DFT results

- Al4 Ca1 Ni2 Sc1 (Amm2), (010) face, 10.0 Å film: optPBE-vdW work function 4.2 eV
- CuBiO3, (100) film, about 10 Å thick (on the ordered crystal's own axes), with Sb for the outermost Bi: r²SCAN work function 6.1 eV